crystal & space group & case & functional & result \\
\hline
cubic Ni2In & Fd-3m & - & r2SCAN+rVV10 & density of states within about 0.2 eV of the Fermi level 1.183 states/eV per atom \\
inverse Heusler Fe2CoGe & - & - & DFT-HSE06 & density of states within about 0.2 eV of the Fermi level 0.588 states/eV per atom; spin polarisation near the Fermi level -60.96 %; largest spin moment on one atom 3.085 μB \\
tetragonal LaSc2Zn & P4/mmm & - & MS-PBEl & density of states within about 0.2 eV of the Fermi level 1.212 states/eV per atom \\
Cr3W5 & Im-3m & - & DFT-r2SCAN & density of states within about 0.2 eV of the Fermi level 0.484 states/eV per atom \\
monoclinic Au4SnSiBi4 & Pm & +0.75% biaxial strain in the (001) plane & OFR2 & density of states within about 0.2 eV of the Fermi level 0.473 states/eV per atom \\
tetragonal V6WMo & P4/mmm & - & DFT (LDA) & density of states within about 0.2 eV of the Fermi level 1.322 states/eV per atom \\
Au6BSn2 & Fm-3m & - & GAM & density of states within about 0.2 eV of the Fermi level 0.325 states/eV per atom; shear modulus (Hill average) 17.27 GPa; Young's modulus (Hill average) 48.30 GPa; elastic constant C11 104.1 GPa; elastic constant C12 66.87 GPa; elastic constant C44 16.42 GPa \\
orthorhombic Ti2In & Cmcm & - & MS-PBEl & density of states within about 0.2 eV of the Fermi level 0.883 states/eV per atom \\